DFT results

When SiH3Cl adsorbed on I-precovered (6.5 nm⁻²) Si-terminated TaSi2(10-12) (1.53 nm² cell) is calculated with rev-vdW-DF2 (remark: the surface itself rearranges; an adsorbed state may be short-lived), the Si-H bond length within the adsorbate is 1.49 Å and the Si-Cl bond length within the adsorbate is 2.08 Å.